Computed values

When a Cl atom (bonded to Si) of intact adsorbed SiCl2 on Ir(111) with a quarter monolayer of O adsorbed at fcc hollows in a (2×2) pattern (coverage 0.98 per nm²) is calculated with PBEsol ΔSCF on r2SCAN+rVV10 geometries (remark: its lab check passed, but had no case like this; a bond of the surface opens), the binding energy of the Cl 2p3/2 photoemission line (zero at the Fermi level, calibrated using one measured line) is 198.81 eV.